Simulation summary

| Compound | Space group | System | Method | Density of states within about 0.2 eV of the Fermi level [states/eV per atom] |
|---|---|---|---|---|
| Ni6GaSi | P4/mmm | +2% uniaxial strain along [110] | optB88-vdW | 0.917 |
| C15 CaAl2 | - | P = 2 GPa | vdW-DF-cx | 0.466 |